First-principles data

RPBE ΔSCF on r2SCAN+rVV10 geometries run on Mo(110)-(2×1) with 0.5 ML of O in threefold hollow sites, surface Mo atom (bonded to H, O and 10 Mo, and to Si of the adsorbate; 1.0 Å below the adsorbate-free surface's top heavy atom; one of 2 alike) beside intact adsorbed Si2H6, adsorbate coverage of 0.89 per nm² (remark: its lab check passed, but had no case like this; partly dissociated, with a bond stretched by over 18%) finished: BE(Mo 3d5/2) relative to the Fermi edge with single-line experimental calibration = 227.95 eV, Mo 3d5/2 binding energy shift relative to the substrate peak = 0.05 eV